DFT results

reaction Mo(N(CH3)2)4(g) + 8 H2O(g) → Mo(s) + 8 CO(g) + 20 H2(g) + 2 N2(g) by optB88-vdW//rev-vdW-DF2 (remark: this method missed its lab check, putting depositions too far uphill) -> reaction energy without zero-point or thermal corrections 15.31 eV, free energy of reaction, ΔG_r, at 200 °C and a partial pressure of 1 bar for each gas -1.94 eV, free energy of reaction, ΔG_r, at 300 °C and a partial pressure of 1 bar for each gas -4.64 eV, free energy of reaction, ΔG_r, at 400 °C and a partial pressure of 1 bar for each gas -7.38 eV
reaction 1/2 [RhCl(CO)2]2(g) + 1/2 HCOOH(g) → Rh(s) + 1/2 CO2(g) + 2 CO(g) + HCl(g) by r2SCAN+rVV10//rev-vdW-DF2 (remark: this method missed its lab check, putting depositions too far uphill) -> reaction energy without zero-point or thermal corrections 1.78 eV, free energy of reaction, ΔG_r, at 200 °C and a partial pressure of 1 bar for each gas -0.04 eV, free energy of reaction, ΔG_r, at 300 °C and a partial pressure of 1 bar for each gas -0.37 eV, free energy of reaction, ΔG_r, at 400 °C and a partial pressure of 1 bar for each gas -0.71 eV
reaction Ru(CH2CHCHCH2)(PhEt)(g) + 16 CH3CH(CH3)OH(g) → Ru(s) + 16 CH3C(CH3)O(g) + 12 CH4(g), PhEt: ethylbenzene by r2SCAN+rVV10//rev-vdW-DF2 (remark: this method missed its lab check, putting depositions too far uphill) -> reaction energy without zero-point or thermal corrections -0.90 eV, free energy of reaction, ΔG_r, at 200 °C and a partial pressure of 1 bar for each gas -11.50 eV, free energy of reaction, ΔG_r, at 300 °C and a partial pressure of 1 bar for each gas -13.37 eV, free energy of reaction, ΔG_r, at 400 °C and a partial pressure of 1 bar for each gas -15.23 eV
reaction Ir(CH2CHCH2)3(g) → Ir(s) + 3 CH2CCH2(g) + 3/2 H2(g) by optB88-vdW//rev-vdW-DF2 (remark: this method missed its lab check, putting depositions too far uphill) -> reaction energy without zero-point or thermal corrections 3.25 eV, free energy of reaction, ΔG_r, at 200 °C and a partial pressure of 1 bar for each gas 0.03 eV, free energy of reaction, ΔG_r, at 300 °C and a partial pressure of 1 bar for each gas -0.53 eV, free energy of reaction, ΔG_r, at 400 °C and a partial pressure of 1 bar for each gas -1.08 eV